Calculated properties

SiBr4 adsorbed on Ru(0001), with a quarter layer of O in hcp hollows (2×2), coverage 0.99 per nm², intact by rev-vdW-DF2 (remark: at best metastable, as a reacted form is lower in r2SCAN+rVV10) => shortest Si-O bond length between adsorbate and surface 1.69 Å
SiH₂ on hydroxylated α-quartz SiO₂(0001) with 9.7 geminal (Q2) silanols per nm², adsorbed without dissociation, 0.70/nm² by r2SCAN+rVV10 => shortest Si-O bond length between adsorbate and surface 1.93 Å, largest change in Si-H bond length on adsorption -0.018 Å